a-HfO2 with an OH site density of 6.7 sites/nm², inhibitor layer of (dimethylamino)dimethyl(3,3,3-trifluoropropyl)silane (bound by SiMe2(C2H4CF3)(NMe2) + H* → SiC5H10F3* + C2H7N), supercell area 1.19 nm², surface density 0.8 molecules per nm² / r2SCAN+rVV10 (remark: one patch of a glass that a learned potential made) / highest occupied level of the slab (relative to vacuum) -5.60 eV / lowest unoccupied level of the slab (relative to vacuum) -1.31 eV